orthorhombic BaAg<sub>4</sub>Si<sub>2</sub> (No. 65) was studied in r2SCAN (remark: metallic, and in good metals electrons carry most of the heat), where its ratio of bulk to shear moduli (K/G) equals 2.34, its compressional wave velocity equals 4.04 km/s, its transverse sound velocity equals 2.11 km/s, its average elastic wave velocity v<sub>m</sub> equals 2.36 km/s, its Debye temperature T<sub>D</sub> equals 257 K and its κ<sub>min</sub> equals 0.61 W m⁻¹ K⁻¹.

orthorhombic La<sub>2</sub>CoRu<sub>2</sub> (No. 71) was studied in r2SCAN (remark: metallic, and in good metals electrons carry most of the heat), where its ratio of bulk to shear moduli (K/G) equals 8.75, its compressional wave velocity equals 3.60 km/s, its transverse sound velocity equals 1.13 km/s, its average elastic wave velocity v<sub>m</sub> equals 1.29 km/s, its Debye temperature T<sub>D</sub> equals 139 K and its κ<sub>min</sub> equals 0.43 W m⁻¹ K⁻¹.

Within r2SCAN+rVV10, monoclinic InSb<sub>2</sub>Se (No. 6) (remark: metallic, and in good metals electrons carry most of the heat) is found to have a ratio of bulk to shear moduli (K/G) of 1.99, a compressional wave velocity of 3.21 km/s, a transverse sound velocity of 1.76 km/s, an average elastic wave velocity v<sub>m</sub> of 1.96 km/s, a Debye temperature T<sub>D</sub> of 191 K and a κ<sub>min</sub> of 0.40 W m⁻¹ K⁻¹.

ZrCo2Ni4 (I4/mmm) was studied in r2SCAN (remark: metallic, and in good metals electrons carry most of the heat), where its ratio of bulk to shear moduli (K/G) equals 2.51, its compressional wave velocity equals 5.86 km/s, its transverse sound velocity equals 2.99 km/s, its average elastic wave velocity v<sub>m</sub> equals 3.35 km/s, its Debye temperature T<sub>D</sub> equals 434 K and its κ<sub>min</sub> equals 1.2 W m⁻¹ K⁻¹.

tetragonal LaAuO (No. 129) was studied in r2SCAN, where its ratio of bulk to shear moduli (K/G) equals 5.18, its compressional wave velocity equals 3.26 km/s, its transverse sound velocity equals 1.28 km/s, its average elastic wave velocity v<sub>m</sub> equals 1.45 km/s, its Debye temperature T<sub>D</sub> equals 157 K and its κ<sub>min</sub> equals 0.43 W m⁻¹ K⁻¹.

trigonal Sn<sub>3</sub>As<sub>2</sub>Se<sub>6</sub> (No. 147) was studied in r2SCAN+rVV10, where its ratio of bulk to shear moduli (K/G) equals 3.18, its compressional wave velocity equals 3.07 km/s, its transverse sound velocity equals 1.45 km/s, its average elastic wave velocity v<sub>m</sub> equals 1.63 km/s, its Debye temperature T<sub>D</sub> equals 160 K and its κ<sub>min</sub> equals 0.36 W m⁻¹ K⁻¹.

orthorhombic Y<sub>5</sub>Cr<sub>2</sub>C<sub>7</sub> (No. 65) was studied in r2SCAN (remark: metallic, and in good metals electrons carry most of the heat), where its ratio of bulk to shear moduli (K/G) equals 1.68, its compressional wave velocity equals 6.43 km/s, its transverse sound velocity equals 3.71 km/s, its average elastic wave velocity v<sub>m</sub> equals 4.12 km/s, its Debye temperature T<sub>D</sub> equals 507 K and its κ<sub>min</sub> equals 1.3 W m⁻¹ K⁻¹.

Within r2SCAN, tetragonal Ba<sub>2</sub>Cu<sub>2</sub>SeSF<sub>2</sub> (No. 99) is found to have a ratio of bulk to shear moduli (K/G) of 2.28, a compressional wave velocity of 4.16 km/s, a transverse sound velocity of 2.19 km/s, an average elastic wave velocity v<sub>m</sub> of 2.45 km/s, a Debye temperature T<sub>D</sub> of 270 K and a κ<sub>min</sub> of 0.65 W m⁻¹ K⁻¹.

monoclinic Ba<sub>2</sub>CoMnAl<sub>2</sub>F<sub>14</sub> (No. 15) was studied in r2SCAN+U, where its ratio of bulk to shear moduli (K/G) equals 2.37, its compressional wave velocity equals 5.08 km/s, its transverse sound velocity equals 2.64 km/s, its average elastic wave velocity v<sub>m</sub> equals 2.95 km/s, its Debye temperature T<sub>D</sub> equals 377 K and its κ<sub>min</sub> equals 1.1 W m⁻¹ K⁻¹.

tetragonal Ba<sub>2</sub>Zn<sub>3</sub>In<sub>4</sub>Al (No. 115) was studied in r2SCAN (remark: metallic, and in good metals electrons carry most of the heat), where its ratio of bulk to shear moduli (K/G) equals 2.05, its compressional wave velocity equals 3.57 km/s, its transverse sound velocity equals 1.94 km/s, its average elastic wave velocity v<sub>m</sub> equals 2.17 km/s, its Debye temperature T<sub>D</sub> equals 219 K and its κ<sub>min</sub> equals 0.48 W m⁻¹ K⁻¹.

half-Heusler NbRuSb (No. 216) was studied in r2SCAN, where its ratio of bulk to shear moduli (K/G) equals 2.48, its compressional wave velocity equals 5.58 km/s, its transverse sound velocity equals 2.86 km/s, its average elastic wave velocity v<sub>m</sub> equals 3.20 km/s, its Debye temperature T<sub>D</sub> equals 354 K and its κ<sub>min</sub> equals 0.87 W m⁻¹ K⁻¹.

hexagonal WMo<sub>3</sub>Te<sub>2</sub>S<sub>6</sub> (No. 187) was studied in r2SCAN+rVV10 (remark: metallic, and in good metals electrons carry most of the heat), where its ratio of bulk to shear moduli (K/G) equals 1.54, its compressional wave velocity equals 3.98 km/s, its transverse sound velocity equals 2.35 km/s, its average elastic wave velocity v<sub>m</sub> equals 2.61 km/s, its Debye temperature T<sub>D</sub> equals 287 K and its κ<sub>min</sub> equals 0.66 W m⁻¹ K⁻¹.

Within r2SCAN+U, monoclinic Ni<sub>3</sub>Fe(PO<sub>4</sub>)<sub>4</sub> (No. 6) is found to have a ratio of bulk to shear moduli (K/G) of 1.15, a compressional wave velocity of 5.95 km/s, a transverse sound velocity of 3.77 km/s, an average elastic wave velocity v<sub>m</sub> of 4.15 km/s, a Debye temperature T<sub>D</sub> of 559 K and a κ<sub>min</sub> of 1.5 W m⁻¹ K⁻¹.

Sc4S (R-3m) was studied in r2SCAN (remark: metallic, and in good metals electrons carry most of the heat), where its ratio of bulk to shear moduli (K/G) equals 1.81, its compressional wave velocity equals 6.07 km/s, its transverse sound velocity equals 3.42 km/s, its average elastic wave velocity v<sub>m</sub> equals 3.81 km/s, its Debye temperature T<sub>D</sub> equals 399 K and its κ<sub>min</sub> equals 0.89 W m⁻¹ K⁻¹.

Within r2SCAN, Fe6AlB2 (Immm) (remark: metallic, and in good metals electrons carry most of the heat) is found to have a ratio of bulk to shear moduli (K/G) of 2.02, a compressional wave velocity of 6.61 km/s, a transverse sound velocity of 3.61 km/s, an average elastic wave velocity v<sub>m</sub> of 4.02 km/s, a Debye temperature T<sub>D</sub> of 550 K and a κ<sub>min</sub> of 1.6 W m⁻¹ K⁻¹.

Within r2SCAN, tetragonal Li<sub>8</sub>N<sub>2</sub>Te (No. 109) is found to have a ratio of bulk to shear moduli (K/G) of 1.27, a compressional wave velocity of 6.20 km/s, a transverse sound velocity of 3.84 km/s, an average elastic wave velocity v<sub>m</sub> of 4.24 km/s, a Debye temperature T<sub>D</sub> of 553 K and a κ<sub>min</sub> of 1.5 W m⁻¹ K⁻¹.